Calculated properties

crystal, space group, case, functional, result, experiment
α-Zn3V2O8, -, -, DFT-r2SCAN, bulk modulus B 131 GPa, "bulk modulus 120 GPa (298 K, X-ray diffraction)"
Ba4LaO5, I4, -, r2SCAN+rVV10, E_f -2.9 eV atom⁻¹, -
Sr16Sc31SbO64, "Cm, #8", -, DFT-r2SCAN, E_f -3.6 eV atom⁻¹, -
K2Sn2O3, "R-3m, #166", -, HSE06+D3, total magnetic moment per atom 0.0 Bohr magnetons per atom, -
orthorhombic Cd2SnO4, -, -, r2SCAN+rVV10, total magnetic moment per atom 0.0 Bohr magnetons per atom, -
CsCl-type CoBe, -, "(110) surface, slab: large", DFT-r2SCAN, E_ad of Cl using r²SCAN -1.815 eV, -
Ga4Sb3As, P-43m, -, HSE06+D3, volume 26 Å³ per atom, -
Bi2Mg4O9, "P-3c1, #165", -, DFT-r2SCAN, direction-averaged CLTE at 300 K (full QHA with r2SCAN) 8.7 10⁻⁶/K; fraction of the positive contribution to thermal expansion canceled by modes with negative Grüneisen parameters at 300 K (r2SCAN) 0.00 %, -
LiBaYTe3, Cmcm, (010) surface, r2SCAN+rVV10, surface formation energy 0.6 J/m^2, -
SrPdAs, "P63/mmc, #194", (10-12) surface, DFT-r2SCAN, vacuum work function 3.8 eV, -
Mn2Ni, "Immm, #71", -, DFT-r2SCAN, volume 13 Å³ per atom, -
Sc6Sn2O, P-3m1, -, DFT-r2SCAN, volume 20 Å³ per atom, -